Computed values

According to r2SCAN+rVV10, a (20-1)-oriented TlBi<sub>2</sub>SbTe<sub>2</sub>I<sub>6</sub> surface (space group C2) has a specific surface energy of 0.20 J m-2. At the r2SCAN level, a (001)-oriented ZnAs<sub>6</sub> surface (space group Cm) shows a specific surface energy of 0.40 J m-2. At the r2SCAN level, a (221)-oriented Ca<sub>3</sub>AlN surface (space group Pm-3m) shows a specific surface energy of 0.73 J m-2. According to r2SCAN, the (101) surface of CaGeO3 (space group I41/a) (remark: may be polar) has a specific surface energy of 1.45 J m-2. At the r2SCAN+rVV10 level, a (111)-oriented CsAgCdTe<sub>2</sub> surface (space group Pnma) shows a specific surface energy of 0.42 J m-2. According to r2SCAN, the (0001) surface of Cs2SeO3 (space group P-3m1) (remark: may be polar) has a specific surface energy of 0.45 J m-2. At the r2SCAN level, a (112)-oriented AlGe<sub>2</sub>As surface (space group I-42d) shows a specific surface energy of 0.77 J m-2. According to r2SCAN, a (101)-oriented VO surface (space group Pmmn) has a specific surface energy of 1.40 J m-2. According to r2SCAN, a (110)-oriented MgPd<sub>2</sub>Sn surface (space group Fm-3m) has a specific surface energy of 0.99 J m-2. At the r2SCAN level, the (100) surface of BeSiS3 (space group P-42m) shows a specific surface energy of 0.29 J m-2. At the r2SCAN level, a (100)-oriented double perovskite Ba<sub>2</sub>ScTaO<sub>6</sub> surface (space group Fm-3m) shows a specific surface energy of 1.23 J m-2. At the r2SCAN level, the (301) surface of Pb2Bi2Ti4O13 (space group Imm2) shows a specific surface energy of 0.71 J m-2. According to r2SCAN, a (111)-oriented AgAl<sub>3</sub> surface (space group Pm-3m) has a specific surface energy of 0.69 J m-2. According to r2SCAN, a (011)-oriented BaLa<sub>2</sub>Th(BO<sub>3</sub>)<sub>4</sub> surface (space group P-1) (remark: may be polar) has a specific surface energy of 0.79 J m-2. According to r2SCAN, a (010)-oriented NaCaMgAlS<sub>4</sub> surface (space group Pc) has a specific surface energy of 0.36 J m-2. According to r2SCAN, a (0001)-oriented α-Al<sub>2</sub>O<sub>3</sub> surface has a specific surface energy of 1.88 J m-2. In experiments on Al2O3 (R-3c), the mean surface energy is 1 J/m² (from equilibrium with liquid nickel, sessile drop).